## ZrSe₂Cl₂, Cl-site F (FCl) in a sheet, 8.33% F
PBEsol results
ionization potential (IP): 5.86 eV

## trigonal K₂Mg₂Si₂O₇ (101̄0) surface (space group P3̄1m), 8.8 Å film
SOGGA results
ionization potential (IP): 3.92 eV

## rhombohedral RbLi₂BiCl₆ (112̄0) surface (space group R3̄), 6.6 Å film
PBEsol results
remark: doubtful: the cells may differ in a second way, such as a distortion that only some of them made, so their differences needn't come from the stated change
ionization potential (IP): 7.05 eV

## ScGaAl2O6 (space group P-3m1), (10-10) surface, 10.9 Å film
vdW-DF2 results
ionization potential (IP): 6.30 eV

## ferruccite (NaBF₄), (100)-oriented surface, 6.8 Å film
PBEsol results
ionization potential (IP): 9.38 eV

## Cu2ZrS3 (space group P21/m), sheet, 3 layers
BEEF-vdW results
ionization potential (IP): 5.68 eV

## Cd3Hg2S2Te3 (space group Cm), (010) surface, 8.8 Å film
MS1 results
ionization potential (IP): 5.47 eV

## wurtzite GaP (space group P63mc), (11-20) surface, 7.7 Å film
HSE06@PBE results
ionization potential (IP): 5.97 eV
expt.: GaP (F-43m): ionisation energy = 6 eV (approximate)

## monoclinic Ba₂NiB₂O₆ (100) surface (space group C2/m), 12.3 Å film
HSE06 results
ionization potential (IP): 4.88 eV

## tetragonal CdZn₂STe₂ (100) surface (space group I4̄m2), 8.4 Å film
PBEsol results
ionization potential (IP): 5.13 eV

## monoclinic CsAsH₂ (010) surface (space group Cm), 8.9 Å film
SCAN+rVV10 results
ionization potential (IP): 3.38 eV

## tetragonal Pb₃SnSe₄ (100) surface (space group I4/mmm), 12.1 Å film
PBEsol results
ionization potential (IP): 4.20 eV

## monoclinic Rb₂AuCuTe₂ (100) surface (space group C2/m), 8.0 Å film
PBEsol results
ionization potential (IP): 3.51 eV

## monoclinic RbHgF₂Br (110) surface (space group P2₁/m), 3.9 Å film
HSE06 results
ionization potential (IP): 7.85 eV

## tetragonal Pb₄SnSSe₄ (110) surface (space group I4/m), 13.5 Å film
r²SCAN results
ionization potential (IP): 4.53 eV

## SiTe₂, isolated sheet
TPSS results
ionization potential (IP): 5.23 eV

## monoclinic WMo₂S₄Te₂ (space group Cm), isolated sheet, 1 layer
HISS+SOC results
ionization potential (IP): 5.57 eV

## HfAuN (space group I4/mmm), (100) surface, 3.9 Å film
r²SCAN results
ionization potential (IP): 5.02 eV

## Cu2CrS4 (space group P-42m), sheet, 1 layer
mTASK results
ionization potential (IP): 5.52 eV

## tetragonal AlB₂N₂P (100) surface (space group I4̄m2), 7.4 Å film
r2SCAN+D3(BJ)-ATM results
ionization potential (IP): 4.40 eV

## tetragonal CsIF (110) surface (space group I4/mmm), 9.3 Å film
r²SCAN results
ionization potential (IP): 5.48 eV

## monoclinic BaSI (010) surface (space group C2/m), 12.7 Å film
r²SCAN results
ionization potential (IP): 4.62 eV

## Fr4OCl2 (space group I4/mmm), (100) surface, 11.6 Å film
r²SCAN results
ionization potential (IP): 2.08 eV

## cubic SrReF₆ (001) surface (space group Fm3̄m), 13.0 Å film
r2SCAN+rVV10 results
ionization potential (IP): 5.67 eV

## CuC₂NH₂Br, Br-site Te (TeBr) in a sheet, 25% Te
MGGAC results
remark: doubtful
ionization potential (IP): 4.44 eV

## ScSiSe₃, isolated sheet
HISS results
ionization potential (IP): 7.16 eV

## Pb2Cd2S3Te (space group Cm), (010) surface, 8.2 Å film
r²SCAN results
ionization potential (IP): 5.17 eV

## laurionite-type BaHOCl (010) surface, 9.5 Å film
HSE12 results
ionization potential (IP): 6.94 eV

## monoclinic LaSbO₄ (001) surface (space group C2/c), 8.2 Å film
r²SCAN results
ionization potential (IP): 5.90 eV

## rhombohedral SrLaAsS (112̄0) surface (space group R3m), 8.6 Å film
SCAN+rVV10 results
ionization potential (IP): 3.86 eV

## Sc2CF2 (space group R-3m), sheet, 3 layers
vdW-DF3-opt1 results
ionization potential (IP): 5.27 eV

## tetragonal AlP (001) surface (space group P4₂/mnm), 11.7 Å film
WC results
ionization potential (IP): 5.60 eV